Simulation summary

| Crystal | Symmetry | Functional | Magnetic moment per atom [μ_B/atom] |
|---|---|---|---|
| AcCd3N3 | P63/mmc | HSE | 0.00 |